Computed values

compound & space group & system & method & remark & activation energy for Ru-vacancy-mediated diffusion at equilibrium under Ru-rich conditions, referenced to the most stable site [eV] & equilibrium activation energy Q for diffusion via Ru vacancies in the Si-rich limit, measured from its lowest-energy site [eV] \\
\hline
RuSi & Pm$\bar{3}$m & Cr in solid solution, chemical potentials bounded by the elemental phases or spontaneous vacancy formation, competing compounds not considered & RPBE on r2SCAN geometries & the same calculation in r2SCAN missed its lab check; may not be converged with the cell's size; this route is in doubt & 4.53 & 4.06 \\